Q: What does ωB97X-D3(BJ) give for gaseous InF3(thf) (name: trifluoro(tetrahydrofuran)indium)?
A: The largest F–In–O bond angle is 105 °.